[r2SCAN meta-GGA] Mo5Ta3 (No. 229), Hf-on-Mo substitution (next to 8 Mo), 1 in 20: electronic density of states near the Fermi level (within about 0.4 eV) = 0.640 states/eV per atom
[optB88-vdW] PtNbS4 (No. 164), Sb-on-S substitution (next to 3 Nb), 1 in 16: electronic density of states near the Fermi level (within about 0.4 eV) = 0.338 states/eV per atom
[EV93] Mo5TiGe2 (No. 115): electronic density of states near the Fermi level (within about 0.4 eV) = 0.469 states/eV per atom
[r2SCAN meta-GGA] In6Ir (No. 123), Ag-on-Ir substitution, 1 in 4: electronic density of states near the Fermi level (within about 0.4 eV) = 0.453 states/eV per atom